Computed values

r²SCAN gives lanthanum/amorphous silica (remark: a learned potential made the glass) an effective metal work function of 3.22 eV and a work function of the separated electrode of 2.75 eV.